crystal & space group & case & theory & remark & ΔE_sub [eV] \\
\hline
zinc-blende BeS & F-43m & Te substituting for Be, 1 in 27 & rev-vdW-DF2 & doubtful: it includes the strain energy of another functional's geometry & 6.48 \\
molybdenum mononitride & P3m1 & La incorporated on the Mo sublattice (LaMo), 1 in 18 & DFT-HSE06 & doubtful: the cell isn't fully relaxed & 0.70 \\
SnCdRb2Cl6 & R-3 & Ba incorporated on the Rb sublattice (BaRb), 1 in 8 & r2SCAN+D3(BJ) & doubtful & -0.71 \\
Ti5Se4 & I4/m & Sc incorporated on the Ti sublattice (ScTi) (7-fold site), 1 in 15 & r2SCAN+rVV10 & doubtful: it includes the strain energy of another functional's geometry & -0.37 \\
KN2O2SF5 & P21/m & Cl incorporated on the S sublattice (ClS), 1 in 4 & HSE06+D3(BJ) & - & 8.73 \\
CuHf5Sb3 & P63/mcm & Bi incorporated on the Sb sublattice (BiSb), 1 in 12 & r2SCAN+D3(BJ)-ATM+SOC & doubtful: it includes the strain energy of another functional's geometry & 1.11 \\
AlTa3C2 MAX phase & - & Zr incorporated on the Ta sublattice (ZrTa) (3-fold site), 1 in 24 & DFT-HSE06 & - & -0.25 \\
Pt3ZrMg2 & P-3m1 & Cd incorporated on the Mg sublattice (CdMg) (site 3 of 3), 1 in 12 & SevenNet-l3i5 (machine-learned potential) & - & 0.59 \\
SbAs3Te6 & P21/m & Pb incorporated on the Sb sublattice (PbSb), 1 in 4 & r2SCAN+rVV10 & doubtful: it includes the strain energy of another functional's geometry & -0.33 \\
orthorhombic magnesium silicon nitride & Pna21 & Be incorporated on the Mg sublattice (BeMg), 1 in 8 & DFT (LDA) & doubtful: it includes the strain energy of another functional's geometry & 0.54 \\
orthorhombic LaScO3 & Pnma & Se substituting for O (4-fold site), 1 in 24 & SevenNet-0+D3(BJ) (machine-learned potential) & - & 4.69 \\
tetragonal PbTiO3 & P4mm & Hf substituting for Pb, 1 in 8 & r2SCAN+rVV10 & - & -2.47 \\
Si5C7 & Pmm2 & P incorporated on the Si sublattice (PSi) (site 4 of 5), 1 in 20 & PET-OMAD-S (machine-learned potential) & - & 1.18 \\
scandium orthoaluminate perovskite & Pnma & As incorporated on the Sc sublattice (AsSc), 1 in 8 & DFT (LDA) & doubtful: it includes the strain energy of another functional's geometry & 7.49 \\
AgMoCl6 & R-3 & Nb incorporated on the Mo sublattice (NbMo), 1 in 4 & DFT-PBEsol & - & -2.50 \\
Nb5Ta4 & P-3m1 & Pb incorporated on the Ta sublattice (PbTa) (next to 8 Nb), 1 in 16 & r2SCAN+rVV10 & doubtful: it includes the strain energy of another functional's geometry & 0.36 \\